DFT results

Compound, Space group, Theory, Remark, Result
Sr₂MgIr₄Sb₃, "P4̄m2, No. 115", r²SCAN, -, "bare conduction-electron plasma energy Ep 3.37 eV; minimum principal-axis bare plasma energy ħω_p,min 3.07 eV; ħω of the lowest plasmon 15.10 eV; total solar absorptance of an opaque surface 46 %; visible light transmittance of a 10 nm film 29 %; width of the hyperbolic frequency range 0.00 eV"
Na2PuGeSe4, P2/m, r²SCAN+rVV10, -, "DOS effective mass md* of the conduction band 13 mₑ; conduction-band effective DOS at 300 K 1.2e+21 per cm³; splitting between the lowest CB and the next like-spin CB 0.00 eV; effective mass of holes 0.90 mₑ; m*_DOS,h 1.5 mₑ; NV (300 K) 4.4e+19 per cm³"
Cu₆AlSi, "P4/mmm, No. 123", r²SCAN, -, B0 160 GPa
BaPtSb, "P6̄m2, No. 187", r²SCAN+rVV10, -, reflectance at 450 nm 39 %; reflectance at 550 nm 53 %; reflectance at 633 nm 53 %; reflectance at 650 nm 55 %
Ca2EuSbO6, Pc, r²SCAN, -, Sb-site Vzz -2.49 ×10²¹ V/m²; η of the EFG at Sb 0.77; magnitude of the Sb quadrupole coupling constant 32.6 MHz; highest-frequency Sb NQR line 8.97 MHz
LaYMn₄Ge₄, "P4/mmm, No. 123", r²SCAN, -, ΔEf -0.6 eV atom⁻¹
Bi2ZnVO6, P4mm, r²SCAN+U shifted to the HSE06 gap, -, ordinary refractive index at 589 nm 2.44; refractive index at 589 nm for light polarized along c 2.35
Hf₂TaAu, "P4/mmm, No. 123", r²SCAN, -, Bader volume averaged over Hf sites 15.8 Å³; Bader volume averaged over Ta sites 22.4 Å³; Bader volume averaged over Au sites 24.6 Å³
TaNbS, P4/nmm, r²SCAN, -, "tantalum 5d occupation number per atom 4.0; tantalum 5d band centre (filled states only, Fermi level at zero) -2.23 eV; niobium 4d occupation number per atom 4.2; niobium 4d band centre (filled states only, Fermi level at zero) -3.14 eV; sulfur 3p occupation number per atom 4.4; sulfur 3p band centre (filled states only, Fermi level at zero) -5.48 eV"
ordered Ba₀.₅Sr₀.₅, "Cmmm, No. 65", r²SCAN, -, calculated band gap 0.0 eV
Sc4SnAsTe2, P2/m, r²SCAN, -, real part of the dielectric function at 633 nm 5.3; ε″(633 nm) 11
TiRhIr, "P6₃/mmc, No. 194", r²SCAN, -, shortest Ti–Rh distance 2.48 Å; Ir–Ir nearest-neighbor distance 2.68 Å
NbMoNi₆, "Pmm2, No. 25", r²SCAN, "metallic, and in good metals electrons carry most of the heat", "κe (Wiedemann–Franz, 300 K) 26 W m-1 K-1; Pugh's ratio B/G 2.66; longitudinal acoustic velocity 6.18 km/s; shear-wave speed cs 3.09 km/s; Debye-averaged speed of sound 3.47 km/s; θD 454 K; minimum lattice contribution to the thermal conductivity 1.3 W m-1 K-1"
BaCo4Sn12, Im-3, r²SCAN, -, total DOS at the Fermi energy calculated with SOC 0.48 per eV per atom
Y₃CuAl₃Sn₂, "P6̄2m, No. 189", r²SCAN, -, "yttrium 4d occupation number per atom 2.2; yttrium 4d band centre (filled states only, Fermi level at zero) -2.32 eV; copper 3d occupation number per atom 9.7; copper 3d band centre (filled states only, Fermi level at zero) -3.75 eV; aluminum 3p occupation number per atom 2.3; aluminum 3p band centre (filled states only, Fermi level at zero) -3.31 eV"
MnRu₆Al₅, "Cmmm, No. 65", r²SCAN, -, calculated band gap 0.0 eV
La₄SnGeO, "Cmcm, No. 63", r²SCAN, -, cell volume per atom 29 Å3/atom
AgAuZn₄, "C2/m, No. 12", r²SCAN, -, cell volume per atom 15 Å3/atom
Sr5SnTe6, C2/m, r²SCAN+rVV10 shifted to the HSE06 gap, -, refractive index n (λ → ∞) 2.58; ion-clamped dielectric constant 6.67; real part of the complex refractive index at 589 nm 2.86; Δn(λ → ∞) 0.005; birefringence at a wavelength of 589 nm 0.009; direct absorption onset at α = 1 μm⁻¹ 2.89 eV
YZr8, I4/mmm, r²SCAN, -, mean Bader effective charge QB of Y 1.00 e; mean Bader effective charge QB of Zr -0.12 e
Cs₃SrSn₂Br₉, "P3̄m1, No. 164", r²SCAN+rVV10, -, energy above the ground-state hull 34 meV atom⁻¹; cohesive energy (E_coh) 3.27 eV atom⁻¹; mass density 4.02 g cm⁻³; formation energy with SOC -1.632 eV atom⁻¹
RbAgThTe₃, "Cmcm, No. 63", r²SCAN+rVV10, -, "DOS effective mass md* of the conduction band 1.0 mₑ; conduction-band effective DOS at 300 K 2.6e+19 per cm³; energy difference between the first and second conduction bands 0.04 eV; effective mass of holes 0.66 mₑ; m*_DOS,h 0.98 mₑ; NV (300 K) 2.4e+19 per cm³"
parsonsite (Pb₂UO₂(PO₄)₂), -, r²SCAN, -, lead 6s occupation number per atom 1.9; DOS-weighted average of E − E_VBM over occupied Pb 6s states -4.85 eV; lead 6p occupation number per atom 0.8; DOS-weighted average of E − E_VBM over occupied Pb 6p states -3.22 eV; uranium 6d occupation number per atom 1.7; DOS-weighted average of E − E_VBM over occupied U 6d states -3.85 eV
K₂AlBr₅, "I4mm, No. 107", r²SCAN+rVV10, -, shortest Al–Br distance 2.30 Å; shortest K–Br distance 3.51 Å